Simulation summary

cubic ZrO2 (111) slab model (space group P-43m, 5 cation layers, no substrate), after adsorption of 4 H2O per 45 Å² on each of the two surfaces
functional: r2SCAN+rVV10
remark: not checked against measurements; the film left that phase as it relaxed, and what it became depends on the search; some molecules are loosely bound and turn easily; sensitive to the arrangement of H
magnitude of the difference between its faces' vacuum levels: 0.54 eV